Calculated properties

| compound | symmetry | system | method | remark | result |
|---|---|---|---|---|---|
| neptunium disilicide | C2/c | +3% biaxial strain parallel to (001) | PBEsol | doubtful | energy relative to the unstrained structure 19.43 meV/atom |
| BaZnCu2P2 | P-3m1 | - | HSE06 | doubtful: it includes the strain energy of another functional's geometry | formation energy per atom -0.5 eV/atom |
| CdIn2HfO6 | P-6m2 | - | r2SCAN | - | calculated VBM–CBM gap 0.0 eV |
| ordered Sc4Pt2CuZn0.5Cd0.5 | P2/m | -2.4% biaxial strain parallel to (001) | r2SCAN | - | electronic DOS in a window of about ±0.4 eV centered on the Fermi energy 0.575 states/eV per atom; energy relative to the unstrained structure 12.62 meV/atom; mean biaxial stress (tension positive) -4.716 GPa |